Computed values

Within r2SCAN, Cr₄AlCuS₈ (F4̄3m, no. 216) is found to have a size of the Al NMR quadrupolar coupling C_Q of 0.340 MHz, a frequency of the uppermost Al NQR line of 0.102 MHz, a main component V_zz of the EFG tensor at Cr of -0.44 ×10²¹ V/m², a chromium electric field gradient (EFG) asymmetry parameter of 0.42, a size of the Cr NMR quadrupolar coupling C_Q of 1.59 MHz and a frequency of the uppermost Cr NQR line of 0.819 MHz.